MnBiO4(010) (Cmmm, No. 65), 10.1 Å film by r²SCAN → γ_surf 0.7 J/m2
Ti3Pd7 (C2/m), (100) surface, 6.9 Å film by GGA-PBEsol → γ_surf 2.1 J/m2
layered LiRhO2(11-20) (R-3m, No. 166), 9.1 Å film by DFT-LDA (remark: doubtful: it includes the strain energy of another functional's geometry) → γ_surf 2.3 J/m2
CdZn4Se4Te(100) (I-4m2, No. 119), 8.2 Å film by r²SCAN → γ_surf 0.4 J/m2